Computed values

r2SCAN+rVV10 gives a Hf atom (bonded to 4 N) of intact adsorbed Hf(NEtMe)4 on bare W(110) surface (θ = 0.67 nm⁻²) a smallest bonded Hf–N distance of 2.08 Å, a d_max(Hf–N) of 2.17 Å and a z coordinate relative to the highest non-hydrogen atom of the slab without adsorbate of 2.7 Å.